{"compound": "La2Ir4CuP3", "space_group": "P-4m2", "system": "Sb dopant on a P site (5-fold site), 1 out of 9", "method": "PBEsol", "density of states within about 0.4 eV of the Fermi level [states/eV per atom]": 0.438}
{"compound": "TiNi3Si4", "space_group": "Pm", "method": "r²SCAN", "density of states within about 0.4 eV of the Fermi level [states/eV per atom]": 0.498}
{"compound": "La3Y3ScSe8", "space_group": "R-3m", "system": "neutral Y-on-La antisite defect, 30 atoms/cell", "method": "PBEsol", "density of states within about 0.4 eV of the Fermi level [states/eV per atom]": 0.501}
{"compound": "Hf3CoNi2Al3", "space_group": "P-62m", "method": "HISS", "density of states within about 0.4 eV of the Fermi level [states/eV per atom]": 0.395}